First-principles data

Task: estimate the one-shot HSE06 on r2SCAN+rVV10 orbitals and geometries result for a freestanding 6-cation-layer (-201) slab cleaved from bulk C2/m β-Ga2O3 (indexed with a = 12.2 Å, b = 3.0 Å, c = 5.8 Å, clean slab biaxially strained by -2%) (remark: not checked against measurements).
Answer: surface energy σ (mean of both faces, relative to the equally strained crystal) 1.10 J m-2, energy relative to the bulk β (C2/m) phase without strain 271.6 meV per cation and energy of the equally strained crystal that it was cut from relative to the bulk β (C2/m) phase without strain 26.0 meV per cation

Q: What does HSE06 on r2SCAN+rVV10 geometries give for a free-standing (001) film of 2 cation layers cut from monoclinic (P21/c) HfO2 (with 2 H2O taken up on each face per 26 Å² cell) (remark: the same calculation in r2SCAN+rVV10 missed its lab check)?
A: The surface energy σ (mean of both faces, relative to the crystal and free H2O at 0 K) is 0.03 J m-2 and the [E(slab + n H2O) − E(bare slab) − n E(H2O)]/n is -1.499 eV.

Task: estimate the HSE06 on r2SCAN+rVV10 geometries result for a Pca2_1 ZrO2 (001) slab in vacuum (3 cation layers) (polar axis along c, 1×2 supercell, 1 O²⁻ transferred from the negative to the positive surface per 53 Å²) (remark: not checked against measurements; it may have no barrier to the lower form; only metastable).
Answer: surface energy σ (mean of both faces) 1.75 J m-2, total energy relative to the bulk m-phase (P21/c) 1035.8 meV per cation and vacuum level (VL) offset of the +P face with respect to the −P face 0.76 eV

Q: What does r2SCAN+rVV10 give for an unsupported 8-cation-layer Hf0.5Zr0.5O2 (-101) slab cleaved from the monoclinic P21/c phase (Hf and Zr on alternate atomic planes, top and bottom surfaces each with 2 × (2 F in place of one O) per 35 Å² cell) (remark: not checked against measurements)?
A: The surface energy σ (mean of both faces, relative to the crystal and free HF and H2O at 0 K) is -0.37 J m-2, the formation energy relative to bulk monoclinic P21/c and gas-phase HF and H2O at 0 K is -101.0 meV per cation, the formation energy of the F-substituted slab from the clean slab and HF with loss of H2O, per O replaced by 2 F (negative if favourable) is -2.292 eV, the magnitude of the vacuum potential step across the slab is 0.00 eV and the Δ(E_vac − E_VBM) relative to the bare film (bulk VBM, mean of the two faces) is 2.50 eV.

Q: What does rev-vdW-DF2 give for the (010) surface plane of titanium disilicide (TiSi2) (Fddd, no. 70) (outer planes as cut: Ti/Si/Si/Ti at depths of 0.0/0.7/1.4/2.1 Å, axes: 4.8 × 8.3 × 8.5 Å) (remark: not checked against measurements)?
A: The surface energy σ (at mid-range chemical potentials) is 2.71 J m-2, the surface energy σ (Si-poor limit) is 2.67 J m-2 and the surface energy σ (Si-rich limit) is 2.74 J m-2.

Task: estimate the RPBE//rev-vdW-DF2 result for the (021) surface plane of zirconium disilicide (ZrSi2) (Cmcm, no. 63) (outer planes as cut: Si/Si/Si/Si at depths of 0.0/0.4/1.3/1.6 Å, axes: 3.7 × 14.8 × 3.7 Å) (remark: not checked against measurements; the surface reconstructs far from this termination).
Answer: surface energy σ (at mid-range chemical potentials) 1.73 J m-2

Task: estimate the r2SCAN on r2SCAN+rVV10 geometries result for the 6-cation-layer free-standing (10-10) slab of hexagonal wurtzite GaN (P63mc) (1 adsorbed NH3 per face in a 2×1 cell (33 Å²)) (remark: not checked against measurements).
Answer: surface energy σ (mean of both faces, relative to the crystal and free NH3 at 0 K) 0.88 J m-2, energy relative to bulk wurtzite (P63mc) and isolated NH3 at 0 K 150.7 meV per cation and [E(slab + n NH3) − E(bare slab) − n E(NH3)]/n -2.061 eV

Task: estimate the optB88-vdW//rev-vdW-DF2 result for the (111) surface plane of CuAl (C2/m, no. 12) (outer planes as cut: Cu/Al/Al/Cu2 at depths of 0.0/0.7/0.8/1.1 Å, axes: 12.1 × 4.1 × 6.9 Å) (remark: not checked against measurements).
Answer: surface energy σ 1.49 J m-2

Q: What does PBEsol on r2SCAN+rVV10 geometries give for brookite TiO2(100) (Pbca, free-standing slab, 6 cation layers) (indexed with a = 9.2 Å, b = 5.4 Å, c = 5.1 Å, clean slab biaxially strained by +2%) (remark: not checked against measurements)?
A: The surface energy σ (mean of both faces, relative to the equally strained crystal) is 0.85 J m-2 and the magnitude of the vacuum potential step across the slab is 0.00 eV.

When Mo (Im-3m) is measured, the mean surface energy is 2.6 J/m².
Q: What does r2SCAN+rVV10 on rescaled PBEsol geometries give for the (523) surface plane of molybdenum (Mo) (Im-3m, no. 229) (stepped surface with (211) terraces, unreconstructed) (remark: not checked against measurements)?
A: The surface energy σ is 3.58 J m-2.

Task: estimate the r2SCAN+rVV10//rev-vdW-DF2 result for the (112) surface plane of tungsten silicide (WSi2) (I4/mmm, no. 139) (outer planes as cut: Si/Si/W/Si at depths of 0.0/0.7/1.3/2.0 Å, axes: 3.2 × 3.2 × 7.9 Å) (remark: not checked against measurements).
Answer: surface energy σ (at mid-range chemical potentials) 2.48 J m-2

Task: estimate the RPBE on rescaled PBEsol geometries result for the (2 -1 1)-oriented surface of nickel monoaluminide (NiAl) (Pm-3m, no. 221) (unreconstructed, vicinal to Al-ended (100), lowest-energy edge termination in PBEsol at midway chemical potentials, whose least coordinated atom is Al with 6 neighbours, stoichiometric) (remark: not checked against measurements).
Answer: surface energy σ (chemical potentials midway between the pure elements' limits) 1.84 J m-2

Q: What does LDA on r2SCAN+rVV10 geometries give for the 16-cation-layer free-standing (11-20) slab of hexagonal wurtzite AlN (P63mc) (zero adsorbate coverage) (remark: not checked against measurements)?
A: The surface energy σ (mean of both faces) is 2.58 J m-2, the total energy with respect to the bulk wurtzite structure (space group P63mc) is 268.6 meV per cation and the magnitude of the vacuum potential step across the slab is 0.00 eV.

Task: estimate the optB88-vdW//rev-vdW-DF2 result for the (111) surface plane of copper dialuminide (CuAl2) (I4/mcm, no. 140) (outer planes as cut: Al/Cu2/Al/Al2 at depths of 0.0/0.2/0.4/1.0 Å, axes: 6.0 × 6.0 × 4.9 Å) (remark: not checked against measurements).
Answer: surface energy σ (at mid-range chemical potentials) 1.24 J m-2

Task: estimate the r2SCAN+rVV10//rev-vdW-DF2 result for the (20-21) surface plane of dipalladium silicide (Pd2Si) (P-62m, no. 189) (outer planes as cut: Pd/Pd2Si/Si/Pd at depths of 0.0/0.1/0.4/0.5 Å) (remark: not checked against measurements).
Answer: surface energy σ (at mid-range chemical potentials) 2.06 J m-2